DFT results

Crystal  Symmetry  Functional  Result
AgBi2Zr6  P-62m  r²SCAN  compression modulus 109 GPa
Pd8Sb2Te  C2/m  r²SCAN  volume-normalized absorption cross section of a small nanosphere in water (400–700 nm) 21 μm²/μm³; volume-normalized absorption cross section of a small nanosphere in water (700–1350 nm) 5.8 μm²/μm³
HfMn6Ga2Sn4  P6/mmm  r²SCAN  maximum ρλ over the transport axes 26.3 ×10⁻¹⁶ Ω m²; current spin polarization 43 %
LiPa5Se8  I-4  r²SCAN  free-carrier plasma frequency 0.61 eV; rms electron group velocity at EF 0.92 ×10⁵ m/s; resistivity–mean free path product (ρλ) 148 ×10⁻¹⁶ Ω m²; lowest plasma frequency ωp 0.60 eV; highest plasma frequency ωp in any direction 0.61 eV; ρ0λ along the best axis 141 ×10⁻¹⁶ Ω m²
Co2RhSe6  C2/m  r²SCAN  volume 18.0 Å^3/atom
Mg4SSe3  Pmn2_1  r2SCAN+rVV10 shifted to the HSE06 gap  refractive index n (λ → ∞) 2.06; clamped-ion dielectric permittivity ε(∞) 4.25; n(589 nm) 2.14; Δn(λ → ∞) 0.018; refractive-index anisotropy at 589 nm 0.022; Abbe coefficient 20
MoPdTiZr  F-43m  r²SCAN  wavelength of the reflectance dip 530 nm; minimum reflectance of the dip 52 %
K2LiLuAs2  Ibam  r2SCAN+rVV10  conduction-band effective mass along c 0.53 m_e; effective electron mass in the a direction 1.8 m_e; electron effective mass me* along the b direction 6.3 m_e
CoNi5Pt6  Immm  r²SCAN  magnetisation μ0M 0.66 T; spin polarization ratio at the Fermi level -63 %
F5Hg2Si  Cm  r2SCAN+rVV10  44 component of the elastic stiffness tensor in Voigt notation 15.5 GPa; 55 component of the elastic stiffness tensor in Voigt notation 4.0 GPa; 66 component of the elastic stiffness tensor in Voigt notation 2.5 GPa; 15 component of the elastic stiffness tensor in Voigt notation 6.2 GPa; 25 component of the elastic stiffness tensor in Voigt notation 5.6 GPa; 35 component of the elastic stiffness tensor in Voigt notation 5.4 GPa
Hf3V2Ge3  P63/mcm  r2SCAN + spin-orbit coupling  V orbital magnetic moment (spin quantization axis along c) -0.029 μ_B; orbital moment per V atom (M ∥ a) -0.038 μ_B
CuLa2Zn3  Pmm2  r²SCAN  CIELAB lightness 84; CIELAB a* (+ red, − green) -4; b* (CIELAB color) 8; colour coordinate C* (CIELAB) 8
As4Ba2Fe2O11  I4/mcm  r2SCAN+U  magnetization M 0.00 Bohr magnetons per atom
RbPtNp2S4  Cmcm  r²SCAN  density of electronic states at εF 0.33 per eV per atom
Zn2InAs2  P-3m1  r²SCAN  shear modulus G 23.5 GPa; modulus of elasticity 62.3 GPa; Poisson coefficient 0.33; density 6.33 g cm⁻³; bulk modulus under hydrostatic loading 59.8 GPa; elastic anisotropy index Aᵁ 0.78
CrGaSe3  Cmc2_1  r2SCAN+rVV10 shifted to the HSE06 gap  refractive index along the a axis at 589 nm 3.62; RI at 589 nm (along b) 3.64; c-axis refractive index at 589 nm 3.66